PBEsol gives an Al substitutional on Nb in L12 NbRu3 (Al doping level: 12.5%) a DOS within ~0.4 eV of EF of 1.120 states/eV per atom. OFR2 predicts that a neutral H interstitial in GeIrLa (space group No. 194) (24 atoms/cell) has a DOS within ~0.4 eV of EF of 0.768 states/eV per atom. optB88-vdW predicts that ordered PtSe1.5Te0.5 (space group No. 10) has a DOS within ~0.4 eV of EF of 0.306 states/eV per atom. r2SCAN+rVV10 gives a Cd substitutional on Pd (next to 3 Ni and 9 Pd) in NiPd5 (space group No. 155) (1 out of 20) a DOS within ~0.4 eV of EF of 1.134 states/eV per atom, a spin polarization near the Fermi level of -37.97 %, a total magnetization of the cell of 8.994 μ_B and a largest local magnetic moment (spin contribution) of 1.236 μ_B. HSE06 gives Al3Pd2Y (space group No. 191) a DOS within ~0.4 eV of EF of 0.342 states/eV per atom. r2SCAN gives Ba2CaMg3 (space group No. 123) a DOS within ~0.4 eV of EF of 0.898 states/eV per atom. PBEsol gives Nb3Te (space group No. 223) a DOS within ~0.4 eV of EF of 0.527 states/eV per atom. BEEF-vdW predicts that Ca substituting for Sc in Y4ScAs5 (space group I4/m) (1 in 4) has a DOS within ~0.4 eV of EF of 0.157 states/eV per atom. LDA predicts that CoFeSi (space group No. 62) has a DOS within ~0.4 eV of EF of 1.256 states/eV per atom, a spin polarization near the Fermi level of -16.58 % and a largest local magnetic moment (spin contribution) of 0.626 μ_B. HSE06 gives a neutral Fe-on-Mn antisite defect in B2FeMn (space group No. 38) (24 atoms/cell) a DOS within ~0.4 eV of EF of 0.207 states/eV per atom, a spin polarization near the Fermi level of -8.32 %, a total magnetization of the cell of 29.84 μ_B and a largest local magnetic moment (spin contribution) of 2.992 μ_B. HISS gives BPd2 (space group No. 58) a DOS within ~0.4 eV of EF of 0.195 states/eV per atom. PBEsol predicts that AsScSr (space group No. 129) has a DOS within ~0.4 eV of EF of 0.943 states/eV per atom.